## rhombohedral AlBiSc<sub>2</sub>O<sub>6</sub> (space group R3)
SevenNet-0 (machine-learned potential) results
B<sub>0</sub>: 152 GPa

## Ti8Si7Ge (space group Fmmm)
DFT (PBEsol) results
density of states N(E) averaged over approximately E<sub>F</sub> ± 0.4 eV: 0.600 states/eV per atom

## CsCu2Cl3 (space group Cmcm)
PET-OMat-S (machine-learned potential) results
remark: without LO-TO splitting
highest Γ-point phonon frequency: 279 cm^-1

## Cs2LiBiCl6 (space group P4/mmm)
HSE06@PBE results
computed E<sub>gap</sub>: 2.2 eV

## orthorhombic CuLiCl<sub>2</sub> (space group Pmn2<sub>1</sub>)
DFT (PBE) results
electron band mass: 0.39 m_e

## rhombohedral Cu<sub>3</sub>K<sub>3</sub>As<sub>2</sub> (space group R-3m), +3% isotropic strain within the (0001) plane
DFT-LDA results
E(ε) − E(0): 6.422 meV/atom
mean in-plane stress σ<sub>∥</sub> (positive = tensile): 1.427 GPa

## monoclinic Al<sub>4</sub>ZrBaGe<sub>4</sub> (space group P2/m), -1.5% (001) biaxial strain, out-of-plane dimension fixed
DFT (PBE) results
remark: doubtful
E(ε) − E(0): 5.012 meV/atom

## rhombohedral SnGe<sub>7</sub> (space group R3), +2.4% isotropic strain within the (0001) plane
DFT (PBE) results
lattice strain Δd/d<sub>0</sub> of the (0001) planes: -2.183 %